DFT results

Compound	Space group	Case	Functional	Remark	Result
LiNbO3-type ZnGeO3	R3c	Ag substituting for Zn, 1 in 14	r2SCAN+D3(BJ)-ATM	-	total magnetization of the cell 1 μB; largest atomic spin magnetic moment 0.439 μB
Pb3O4	Pbam	Tl substituting for Pb (site 1 of 2), 16.7% Tl	r2SCAN+rVV10	doubtful	total magnetization of the cell 0.126 μB; largest atomic spin magnetic moment 0.018 μB
monoclinic As3GaIn6P4	Cm	neutral arsenic-on-indium antisite (AsIn) (site 5 of 6), 42-atom host supercell	r2SCAN+D3(BJ)	-	total magnetization of the cell 0.000 μB; largest atomic spin magnetic moment 0.000 μB
Cs2PdTeO6	P-3m1	neutral Cs vacancy, 30-atom cell	r2SCAN	-	total magnetization of the cell 0.999 μB; largest atomic spin magnetic moment 0.073 μB
rhombohedral HfNb3O6	R-3	substitutional lutetium on the hafnium site (LuHf), substitution level 1/4	SOGGA	doubtful: the moment doesn't fit the electron count, so bands are partly filled on this k-mesh	total magnetization of the cell 0.710 μB; largest atomic spin magnetic moment 0.065 μB
orthorhombic Br4GaNa	Pnma	neutral vacant sodium site (VNa), 24-atom host supercell	HSE06	-	total magnetization of the cell 1 μB
monoclinic Si6Sn	C2/m	neutral vacant tin site (VSn), 42-atom host supercell	TASK	-	total magnetization of the cell 2 μB; largest atomic spin magnetic moment 0.275 μB
CaTlI3	-	Pb substituting for Tl in a sheet, 1 in 6	LDA	-	total magnetization of the cell 1 μB; largest atomic spin magnetic moment 0.779 μB
YScO3	R-3	neutral F interstitial, 40-atom cell	PBEsol	-	total magnetization of the cell 1 μB; largest atomic spin magnetic moment 0.594 μB
MnCrF5	C2/c	Cd substituting for Cr, 25% Cd	LC-ωPBE	-	total magnetization of the cell 28 μB; largest atomic spin magnetic moment 4.425 μB
orthorhombic Al2GaIn4P7	Imm2	neutral vacant aluminum site (VAl) (site 1 of 2), 28-atom host supercell	r2SCAN+rVV10	-	total magnetization of the cell 1 μB; largest atomic spin magnetic moment 0.200 μB
RbCuCl3	I4/mmm	neutral Rb vacancy, 40-atom cell	PBEsol	doubtful: the moment doesn't fit the electron count, so bands are partly filled on this k-mesh	total magnetization of the cell 0.555 μB; largest atomic spin magnetic moment 0.076 μB
monoclinic AsGa2In2P3	Cm	substitutional lead on the indium site (PbIn) (next to 4 P), substitution level 1/8	rev-vdW-DF2	doubtful	total magnetization of the cell 0.325 μB; largest atomic spin magnetic moment 0.038 μB
hexagonal H3NO6Sr2	P-62m	substitutional silicon on the nitrogen site (SiN), dopant: Si, 25%	r2SCAN+D3(BJ)	-	total magnetization of the cell 1 μB; largest atomic spin magnetic moment 0.084 μB
trigonal Ba5Cr5O14	P-3m1	substitutional arsenic on the oxygen site (AsO) (2-fold site), substitution level 1/14	PBEsol+U+SOC	not the ground state	total magnetization of the cell 11 μB; largest atomic spin magnetic moment 2.885 μB; maximum absolute m_orb over all atomic sites 0.048 μB
trigonal Al2CdO6Sn	P-3m1	substitutional silver on the cadmium site (AgCd), substitution level 1/4	PBEsol	doubtful: it relaxed to a cell whose proportions differ from the given one's by over 8%	total magnetization of the cell 1.779 μB; largest atomic spin magnetic moment 0.680 μB